Simulation summary

| crystal | system | theory | remark | out-of-plane d33,f of a substrate-clamped film [pm/V] |
|---|---|---|---|---|
| wurtzite GaN containing 16.7 at.% scandium relative to total cations | (0001) film, -1% epitaxial strain, one Ga40Sc8N48 SQS supercell, single-domain state | r²SCAN | the same calculation in r2SCAN+rVV10 missed its lab check | 2.77 |
| wurtzite GaN containing 4.17 at.% boron relative to total cations | (0001) film, -3% epitaxial strain, one Ga46B2N48 SQS supercell, single-domain state | r²SCAN+rVV10 | this method missed its lab check | 0.82 |